Simulation summary

[r2SCAN+U] Ca2NiTeO6 (P21/c), temp. 600 K: lattice thermal conductivity along the a axis = 2.9 W m⁻¹ K⁻¹, lattice thermal conductivity along [010] = 2.8 W m⁻¹ K⁻¹, lattice thermal conductivity along the c axis = 3.0 W m⁻¹ K⁻¹
[r2SCAN meta-GGA] LiRaYS3 (Cmcm), temp. 300 K: κph = 2.9 W m⁻¹ K⁻¹, kL (no isotope scattering) = 2.9 W m⁻¹ K⁻¹, phonon thermal conductivity for a grain size of 100 nm = 2.0 W m⁻¹ K⁻¹, lattice contribution to the thermal diffusivity = 1.9 mm²/s, constant-volume heat capacity = 1.53 MJ/(m³ K), heat-capacity-weighted anharmonic phonon linewidth as a percentage of frequency = 1.8
[r2SCAN meta-GGA] Sr2Cu3O4Cl2 (I4/mmm), temp. 300 K: κph = 4.1 W m⁻¹ K⁻¹, kL (no isotope scattering) = 4.1 W m⁻¹ K⁻¹, phonon thermal conductivity for a grain size of 100 nm = 3.3 W m⁻¹ K⁻¹, lattice contribution to the thermal diffusivity = 2.0 mm²/s, constant-volume heat capacity = 2.08 MJ/(m³ K), heat-capacity-weighted anharmonic phonon linewidth as a percentage of frequency = 2.8
[r2SCAN+rVV10] orthorhombic antiperovskite Sr3SiO, temp. 300 K: κph = 2.8 W m⁻¹ K⁻¹, kL (no isotope scattering) = 2.8 W m⁻¹ K⁻¹, phonon thermal conductivity for a grain size of 100 nm = 2.2 W m⁻¹ K⁻¹, lattice contribution to the thermal diffusivity = 1.8 mm²/s, constant-volume heat capacity = 1.53 MJ/(m³ K), heat-capacity-weighted anharmonic phonon linewidth as a percentage of frequency = 2.7
[r2SCAN+U] Mg2FeTeO6 (P1), temp. 600 K: κph = 3.8 W m⁻¹ K⁻¹, kL (no isotope scattering) = 3.8 W m⁻¹ K⁻¹, phonon thermal conductivity for a grain size of 100 nm = 3.1 W m⁻¹ K⁻¹, lattice contribution to the thermal diffusivity = 1.1 mm²/s, constant-volume heat capacity = 3.52 MJ/(m³ K), heat-capacity-weighted anharmonic phonon linewidth as a percentage of frequency = 3.3
[r2SCAN meta-GGA] 4M-YSeF, temp. 300 K: lattice thermal conductivity along the a axis = 2.1 W m⁻¹ K⁻¹, lattice thermal conductivity along [010] = 3.7 W m⁻¹ K⁻¹, lattice thermal conductivity along the c axis = 2.2 W m⁻¹ K⁻¹
[r2SCAN+rVV10] Cs2MnTe2 (Ibam), temp. 300 K: κph = 0.71 W m⁻¹ K⁻¹, kL (no isotope scattering) = 0.71 W m⁻¹ K⁻¹, phonon thermal conductivity for a grain size of 100 nm = 0.59 W m⁻¹ K⁻¹, lattice contribution to the thermal diffusivity = 0.75 mm²/s, constant-volume heat capacity = 0.95 MJ/(m³ K), heat-capacity-weighted anharmonic phonon linewidth as a percentage of frequency = 3.1
[r2SCAN+rVV10] Ba2HBr2F (P-4m2), temp. 600 K: lattice thermal conductivity along the a axis = 1.6 W m⁻¹ K⁻¹, lattice thermal conductivity along [010] = 1.6 W m⁻¹ K⁻¹, lattice thermal conductivity along the c axis = 1.1 W m⁻¹ K⁻¹
[r2SCAN+U] Ba2MnTaO6 (I4/mmm), temp. 600 K: lattice thermal conductivity along the a axis = 3.8 W m⁻¹ K⁻¹, lattice thermal conductivity along [010] = 3.8 W m⁻¹ K⁻¹, lattice thermal conductivity along the c axis = 2.8 W m⁻¹ K⁻¹
[r2SCAN meta-GGA] MgZr(BO3)2 (R-3), at 300 K: κph = 9.2 W m⁻¹ K⁻¹, kL (no isotope scattering) = 9.5 W m⁻¹ K⁻¹, phonon thermal conductivity for a grain size of 100 nm = 6.3 W m⁻¹ K⁻¹, lattice contribution to the thermal diffusivity = 3.5 mm²/s, constant-volume heat capacity = 2.62 MJ/(m³ K), heat-capacity-weighted anharmonic phonon linewidth as a percentage of frequency = 1.2
[r2SCAN meta-GGA] Sr2BN2F (Pnma), temp. 300 K: lattice thermal conductivity along the a axis = 2.7 W m⁻¹ K⁻¹, lattice thermal conductivity along [010] = 4.4 W m⁻¹ K⁻¹, lattice thermal conductivity along the c axis = 1.9 W m⁻¹ K⁻¹
[r2SCAN meta-GGA] Li4TaN3 (Ibca), temp. 600 K: κph = 3.3 W m⁻¹ K⁻¹, kL (no isotope scattering) = 3.3 W m⁻¹ K⁻¹, phonon thermal conductivity for a grain size of 100 nm = 2.7 W m⁻¹ K⁻¹, lattice contribution to the thermal diffusivity = 0.92 mm²/s, constant-volume heat capacity = 3.60 MJ/(m³ K), heat-capacity-weighted anharmonic phonon linewidth as a percentage of frequency = 4.2